Calculated properties

α-lithium aluminum oxide [R-3m] | G0W0@r²SCAN | calculated difference between the direct and fundamental G0W0 band gaps without excitonic effects 0.11 eV
Zr₃O₃N₂ [P-1] | r²SCAN | compression modulus 151 GPa
CsCa2Cl5 [P-1] | r²SCAN+rVV10 | elastic shear modulus 5 GPa | elastic modulus (E) 14 GPa
Li₄ScHf₂N₅ [P2₁/m] | r²SCAN | average volume per atom 10.1 Å³ per atom
L12 PtAu₃(211) slab | r²SCAN | work function Φ 5.30 eV
Ca2CdO3 [P-3m1] | r²SCAN+rVV10 | compression modulus 130 GPa
LiZn2AlS4 [Pc] | r²SCAN | energy separation to the next conduction band at the CBM 0.67 eV | smallest energy separation to the next band among states near the valence band maximum 0.01 eV | smallest principal effective mass of holes 0.67 m_0 | hole effective mass in the heaviest direction 2.37 m_0 | energy separation between the VBM and the opposite-spin valence band edge 0.00 eV | energy separation to the next band at the valence band maximum 0.09 eV
CsSr₂LaRu₈As₈ [P4/mmm] | r²SCAN | average volume per atom 20.9 Å³ per atom
Hf2Zn2GeSi [I4mm] | r²SCAN | compression modulus 127 GPa
Cu₂RhSiS₄ [I-42m] | HSE | calculated VBM–CBM gap 0.95 eV
Mg2SbCl [I-42d] | r²SCAN+rVV10 | calculated VBM–CBM gap 1.38 eV
NaSr₂IrO₆ [P2₁/c] | r²SCAN | net magnetization 0.00 Bohr magnetons per atom
α2-Ti₃Ga | r²SCAN | net magnetization 0.00 Bohr magnetons per atom
Cd₂SbBr₂ [P2₁/c] | r²SCAN+D4 | average volume per atom 31.8 Å³ per atom
CsOsO4 [Pbcn] | HSE | calculated minimum direct energy gap 1.90 eV
NiIn₃(110) slab [Cm], NM calculation | RPBE | specific surface energy 0.55 J m-2
InSi₃₂Sb₈ [R-3m] | r²SCAN | compression modulus 33 GPa
OsInGa [Fdd2] | r²SCAN+rVV10 | net magnetization 0.00 Bohr magnetons per atom
BaSr2Mg2Cu2P4 [P-3], (11-21) surface | r²SCAN | specific surface energy 0.67 J m-2
cubic antiperovskite Ca₃SiO | r²SCAN | formation energy -1.64 eV atom⁻¹
BiMnO(PO₄) [P2₁/c] | r²SCAN+U | calculated VBM–CBM gap 3.24 eV
chromium tantalate [I4₁md] | r²SCAN+rVV10 | maximum on-site magnetic moment 2.39 μB | μ_0M_s 0.00 T | energy of the lowest non-ferromagnetic order relative to the ferromagnetic state -3 meV per magnetic atom
Fe2Co3Ga [P-3m1] | r²SCAN | decomposition energy (negative if stable) 5 meV/atom
ThB4O8 [C2/c], (310) surface | r²SCAN | specific surface energy 0.98 J m-2